First-principles data

B2 MnPd (Pm-3m, No. 221)
functional: LDA
remark: not the ground state
net magnetic moment μ: 2.14 μ_B/atom

Sb2RuAlO6 (C2/m)
functional: MS2
net magnetic moment μ: 0.10 μ_B/atom

intermetallic MnHg (Pm-3m, No. 221)
functional: LDA (VWN)
net magnetic moment μ: 0.00 μ_B/atom

strontium calcium ruthenium oxide SrCaRu2O6 (Imm2, No. 44), ε_[100] = -1%, uniaxial
functional: GGA-PBEsol
net magnetic moment μ: 0.35 μ_B/atom

calcium manganese fluoride CaMn2F8 (I422, No. 97)
functional: PBE+U
net magnetic moment μ: 0.00 μ_B/atom

FeNiSiO4 (Pnma)
functional: r²SCAN
net magnetic moment μ: 0.00 μ_B/atom

lanthanum bismuth iron oxide LaBiFe2O6 (R3, No. 146), FM spin arrangement
functional: r²SCAN
net magnetic moment μ: 1.00 μ_B/atom

NaFeAsO4 (R-3)
functional: r²SCAN
net magnetic moment μ: 0.57 μ_B/atom

vanadium tantalum selenide VTaSe4 (P-6m2, No. 187), ε_biax = -1.6% in the (0001) plane
functional: PBE+D3(BJ)
net magnetic moment μ: 0.14 μ_B/atom

FeIrMn2 (Fm-3m), +1% uniaxial strain along [001]
functional: LDA
net magnetic moment μ: 1.72 μ_B/atom

TaV2MoSe6 (R3)
functional: r²SCAN
net magnetic moment μ: 0.50 μ_B/atom

K2Fe4GeO9 (C2, No. 5)
functional: PBE+U
net magnetic moment μ: 0.00 μ_B/atom

lanthanum scandium ruthenium oxide LaSc2RuO6 (R3, No. 146)
functional: vdW-DF-cx
net magnetic moment μ: 0.10 μ_B/atom

intermetallic MnZn3 (Cmmm, No. 65)
functional: PW91
remark: not the ground state
net magnetic moment μ: 0.65 μ_B/atom

VSSe (P-6m2, No. 187)
functional: PBE+D3(BJ)
net magnetic moment μ: 0.23 μ_B/atom

intermetallic Fe3CoPdNi (Amm2, No. 38), ε_[001] = +0.75%, uniaxial
functional: GGA-PBEsol
net magnetic moment μ: 1.73 μ_B/atom

MnBi2Se2Te2 (R3m, No. 160), ε_biax = +2% in the (0001) plane
functional: r2SCAN+rVV10
net magnetic moment μ: 0.71 μ_B/atom

Fe2Co2N (P4/mmm), -2.4% biaxial strain in the (001) plane
functional: GGA-PBE
net magnetic moment μ: 1.52 μ_B/atom

HfNbTi2O8 (Cmm2)
functional: WC
net magnetic moment μ: 0.05 μ_B/atom

RuIr2NbO8 (Cmm2), +1.6% uniaxial strain along [001]
functional: r²SCAN
net magnetic moment μ: 0.09 μ_B/atom

vanadium(IV) oxide(R)
functional: vdW-DF-C09
net magnetic moment μ: 0.33 μ_B/atom

chromium(IV) oxide (CrO2) (Pbcn, No. 60)
functional: PW91
net magnetic moment μ: 0.67 μ_B/atom
observed: CrO2 (P42/mnm): saturation moment per atom 0.677 μB

intermetallic NaEuCd2 (P4/mmm, No. 123), at the lattice parameters of NaEuTl2
functional: GGA-PBEsol
net magnetic moment μ: 1.81 μ_B/atom

intermetallic Mn3FePd3Ni (Imm2, No. 44)
functional: AM05
remark: not the ground state
net magnetic moment μ: 2.01 μ_B/atom

nickel manganese antimonide NiMnSb (I-4m2, No. 119)
functional: AM05
remark: not the ground state
net magnetic moment μ: 0.00 μ_B/atom
observed: NiMnSb (cubic, F-43m): saturation moment per atom 1.31 μB

intermetallic MnFePtNi5 (Immm, No. 71)
functional: PW91
net magnetic moment μ: 1.21 μ_B/atom

LiCrNBr (P-6m2, No. 187), at p = 4 GPa
functional: PBE+D3(BJ)
net magnetic moment μ: 0.28 μ_B/atom

intermetallic Fe2CoPd (Amm2, No. 38), at the lattice parameters of Fe2CoNi
functional: LDA
net magnetic moment μ: 1.68 μ_B/atom

B2 CoFe (Pm-3m, No. 221), at p = 7.5 GPa
functional: GGA-PBE
net magnetic moment μ: 2.25 μ_B/atom
observed: CoFe (Pm-3m) at ambient pressure: saturation moment per atom 2.5 μB (0 K)

MnTe (Fm-3m)
functional: RPBE
remark: not the ground state
net magnetic moment μ: 2.39 μ_B/atom

intermetallic Fe3Co2Ni (Cmmm, No. 65), ε_[100] = +3%, uniaxial
functional: GGA-PBEsol
net magnetic moment μ: 2.04 μ_B/atom

Ba2H6CoO6 (P21/c, No. 14), ε_biax = +2.4% in the (010) plane
functional: GGA-PBE
net magnetic moment μ: 0.20 μ_B/atom